compound  system  method  remark  result
amorphous In-Ga-Zn oxide (In:Ga:Zn = 1:3:2)  O atom (bonded to 1 In, 1 Ga and 2 Zn; 2.53 Å from the defect) at an O vacancy (charge 0; the missing O was bonded to 1 In and 2 Ga; nearest metals Ga at 1.5 Å, Ga at 1.6 Å, In at 2.7 Å, Zn at 3.3 Å and In at 3.5 Å)  DFT-r2SCAN  such values missed their lab check; a learned potential made the glass  ¹⁷O quadrupolar coupling constant C_Q 2.40 MHz; electric-field-gradient (EFG) asymmetry η 0.50
amorphous In-Ga-Zn oxide (In:Ga:Zn = 4:2:3)  O atom (bonded to 2 In and 2 Zn at 1.93 to 2.20 Å), defect-free, quenched sample 6  HSE06 on r2SCAN geometries  such values missed their lab check; a learned potential made the glass  ¹⁷O quadrupolar coupling constant C_Q -1.23 MHz